First-principles data

Compound & Space group & Functional & Remark & Formation energy referenced to the C2/m phases of NbSn$_{2}$S$_{4}$Se$_{2}$ and NbSn$_{2}$Te$_{4}$Se$_{2}$ [meV/atom] \\
\hline
NbSn$_{2}$TeS$_{3}$Se$_{2}$ & Cm & HSE06+D3(BJ) & doubtful: it includes the strain energy of another functional's geometry & -0.799 \\